Calculated properties

At the DFT-r2SCAN level, orthorhombic copper cadmium tin selenide (Cu2CdSnSe4) (Pmm2, orthorhombic) (under +1.5% shear between [001] and [010]) shows a mean nearest-neighbor separation of 2.453 angstrom, a minimum first-shell coordination distance d_min of Se of 2.391 angstrom and a first-shell Se bond distance (max.) of 2.719 angstrom.
At the DFT-r2SCAN level, trigonal lanthanum gold zinc antimonide LaAuZnSb2 (P3m1, trigonal) (using the LaAuZnAs2 cell parameters) shows a mean nearest-neighbor separation of 2.689 angstrom and a d_avg (Sb site to first-shell neighbours) of 2.760 angstrom.
At the r2SCAN+D3(BJ) level, trigonal Nb3TeBr7 (P3m1, trigonal) (using the Nb3TeI7 cell parameters) shows a mean nearest-neighbor separation of 2.675 angstrom and a d_avg (Br site to first-shell neighbours) of 2.735 angstrom.
At the DFT-r2SCAN level, rhombohedral lanthanum nickel cadmium oxide La2NiCdO6 (R-3, rhombohedral) (using the La2NiZnO6 cell parameters) shows a mean nearest-neighbor separation of 1.960 angstrom and a Cd-site bond length averaged over the 6 nearest neighbours of 2.128 angstrom.
According to DFT-r2SCAN, trigonal Cu-Ag-Sn compound Cu4Ag3Sn3 (P3m1, trigonal) (-4.5% biaxial strain in (0001), no Poisson relaxation) has a mean nearest-neighbor separation of 2.507 angstrom, a minimum first-shell coordination distance d_min of Cu of 2.397 angstrom and a first-shell Cu bond distance (max.) of 2.710 angstrom.
According to DFT-PBEsol, Ba2Ca2Hg4BiSb3 (Cm) (on the lattice of Ba2Ca2Au4BiSb3) has a mean nearest-neighbor separation of 2.927 angstrom and a d_avg (Hg site to first-shell neighbours) of 2.939 angstrom.
At the DFT-r2SCAN level, orthorhombic copper manganese tin sulfide (Cu2MnSnS4) (Aem2, orthorhombic) (using the Cu2HgSnS4 cell parameters) shows a mean nearest-neighbor separation of 2.345 angstrom and a Mn-site bond length averaged over the 4 nearest neighbours of 2.456 angstrom.
According to DFT-r2SCAN, HfZrCo2B6 (C2/m) (on the lattice of HfTiCo2B6) has a mean nearest-neighbor separation of 1.927 angstrom and a Zr-site bond length averaged over the 14 nearest neighbours of 2.467 angstrom.
At the DFT-r2SCAN level, orthorhombic Mg-Cd compound MgCd3 (Pmmn, orthorhombic) (using the MgAg3 cell parameters) shows a mean nearest-neighbor separation of 2.886 angstrom and a Cd-site bond length averaged over the 12 nearest neighbours of 2.910 angstrom.
According to r2SCAN+rVV10, Ge2Zn2SeTe3 (P3m1) (on the lattice of Sn2Zn2SeTe3) has a mean nearest-neighbor separation of 2.637 angstrom and a Ge-site bond length averaged over the 3 nearest neighbours of 2.810 angstrom.
At the DFT-r2SCAN level, C14 Cr2Ti (-3% biaxial strain in (0001), no Poisson relaxation) shows a mean nearest-neighbor separation of 2.471 angstrom, a minimum first-shell coordination distance d_min of Ti of 2.759 angstrom and a first-shell Ti bond distance (max.) of 2.950 angstrom.
At the r2SCAN+D3(BJ) level, rhombohedral Sb3Se4 (R-3m, rhombohedral) (uniaxial strain ∥ [11-20]: -3.6%, transverse dimensions constant) shows a mean nearest-neighbor separation of 2.777 angstrom, a minimum first-shell coordination distance d_min of Sb of 2.716 angstrom and a first-shell Sb bond distance (max.) of 3.063 angstrom.
According to DFT-r2SCAN, orthorhombic Mo-Ni-Au compound Mo2Ni3Au3 (Pmmn, orthorhombic) (using the Mo2Pd3Au3 cell parameters) has a mean nearest-neighbor separation of 2.640 angstrom and a Ni-site bond length averaged over the 12 nearest neighbours of 2.724 angstrom.
According to DFT-r2SCAN, AgGaSe2 (P3m1) (on the lattice of AgGaS2) has a mean nearest-neighbor separation of 2.451 angstrom and a d_avg (Se site to first-shell neighbours) of 2.526 angstrom.
According to DFT-r2SCAN, Ca3Ir2O6 (R-3c) (on the lattice of Ca3Co2O6) has a mean nearest-neighbor separation of 2.108 angstrom and an Ir-site bond length averaged over the 6 nearest neighbours of 2.064 angstrom.
According to DFT-r2SCAN, tetragonal RuBaPF (P4/nmm, tetragonal) (uniaxial strain ∥ [100]: +2%, transverse dimensions constant) has a mean nearest-neighbor separation of 2.476 angstrom, a minimum first-shell coordination distance d_min of F of 2.620 angstrom and a first-shell F bond distance (max.) of 2.916 angstrom.